Within r²SCAN, ordered Ta0.5Nb0.5W5 in P-1 is found to have a Nb–neighbour distance averaged over the 8 closest atoms of 2.777 Å.
intermetallic Ta8Zr3Nb in C2/m was studied in PBEsol, where its Nb–neighbour distance averaged over the 8 closest atoms equals 2.914 Å and its Zr–neighbour distance averaged over the 8 closest atoms equals 2.965 Å.
Within PBEsol, intermetallic Ta2NbV2 in Amm2 is found to have a Nb–neighbour distance averaged over the 8 closest atoms of 2.747 Å.